Computed values

* Ir2TiScCa (space group I-4m2): r²SCAN electric field gradient (EFG) Vzz at calcium nuclei 1.25 ×10²¹ V/m², calcium electric field gradient (EFG) asymmetry parameter 0.00, unsigned quadrupole coupling constant (QCC) of Ca 1.24 MHz, highest Ca NQR frequency 0.265 MHz, electric field gradient (EFG) Vzz at scandium nuclei 2.78 ×10²¹ V/m², scandium electric field gradient (EFG) asymmetry parameter 0.00
* PtLaCa2Sr (space group P4/mmm): r²SCAN electric field gradient (EFG) Vzz at strontium nuclei 1.37 ×10²¹ V/m², strontium electric field gradient (EFG) asymmetry parameter 0.00, unsigned quadrupole coupling constant (QCC) of Sr 10.1 MHz, highest Sr NQR frequency 1.68 MHz, electric field gradient (EFG) Vzz at calcium nuclei -5.13 ×10²¹ V/m², calcium electric field gradient (EFG) asymmetry parameter 0.08
* Ce5NaTe8 (space group I-4): r2SCAN+rVV10 formation energy from the elements -1.69 eV/atom
* Ru3FeLa4As4O4 (space group P-42m): r²SCAN mean atoms-in-molecules (AIM) basin volume for La 19.5 Å³, mean atoms-in-molecules (AIM) basin volume for Fe 13.3 Å³, mean atoms-in-molecules (AIM) basin volume for Ru 18.4 Å³, mean atoms-in-molecules (AIM) basin volume for As 22.6 Å³, mean atoms-in-molecules (AIM) basin volume for O 13.4 Å³